First-principles data

HSE gives neutral Zn on the Sn site (site 2 of 4) in a sheet of MgSn$_{4}$ZnO$_{6}$ (36-atom supercell) (remark: doubtful) an ionization potential of 5.59 eV.
r2SCAN+SOC predicts that Ti substituting for Pt in fluorite-type PtAl2 (Fm-3m) (1 in 8) has a density of states within about 0.4 eV of the Fermi level of 0.471 states/eV per atom.
SevenNet-0 (machine-learned potential) predicts that WPd8 (I4/mmm) has a formation energy of -0.07 eV per atom.
HISS+SOC predicts that Ge$_{2}$Sb$_{4}$SeTe$_{7}$ (Pm) has a theoretical gap between filled and empty levels of 0.000 eV.
r²SCAN gives NbV$_{3}$O$_{8}$ (Pm) a net magnetic moment of 0.33 μB per atom.
HSEsol+SOC predicts that a (110)-oriented Ta$_{5}$Ru surface (P4/mmm) (11.3-Å-thick slab) has a theoretical band gap of 0.00 eV.
DFT-LDA gives a (010) surface slab of W$_{5}$Ag (~14 Å slab cut parallel to {100} of the cubic parent structure, with Re occupying the outermost W sites) a work function of 4.27 eV.
HSE predicts that substitutional Ge on the O site (site 3 of 3) in beta-YPS (doped with 4.76% germanium) has a mean distance from the doped site to its nearest neighbour of 2.053 Å and a change in volume per atom of 3.506 %.
MACE-MPA-0 (machine-learned potential) gives a neutral La interstitial in MgLaSb2 (P4/nmm) (64-atom cell, from the pure elements) a formation energy of 2.22 eV.
r2SCAN+SOC gives Ca$_{5}$Pt$_{2}$ (C2/c) a density of states within about 0.4 eV of the Fermi level of 0.528 states/eV per atom.
WC gives a (110)-oriented ruthenia surface (P4$_{2}$/mnm) (15.8-Å-thick slab) a work function of 5.35 eV. When RuO2 (P42/mnm) is measured, the work function is 5.1 eV.
r²SCAN gives substitutional Hg on the Ga site (next to 1 As and 3 P) in Ga$_{3}$P$_{2}$As (P6$_{3}$mc) (site fraction 1/24) (remark: doubtful: the moment doesn't fit the electron count, so bands are partly filled on this k-mesh) a net spin moment of the cell of 0.556 μB and a largest spin moment on one atom of 0.075 μB.
r²SCAN gives Ba$_{2}$CdH$_{6}$ (I4/mmm) a lattice constant a of 4.232 Å and a lattice constant c of 14.94 Å.
r2SCAN+SOC predicts that a neutral Ga-on-Ca antisite in CaPtGa (P-6m2) (36-atom cell, from the pure elements) (remark: doubtful: it includes the strain energy of another functional's geometry) has a formation energy of 1.71 eV.
HSE gives a (10$\bar{1}$0)-oriented RhAuSn$_{2}$ surface (P$\bar{3}$m1) (10.8-Å-thick slab) a density of states within about 0.2 eV of the Fermi level of 0.388 states/eV per atom.
DFT-LDA predicts that substitutional Pb on the Cu site in Cu$_{2}$InGaS$_{4}$ (I$\bar{4}$2m) (site fraction 1/8) (remark: doubtful: it includes the strain energy of another functional's geometry) has a substitution energy of 2.07 eV.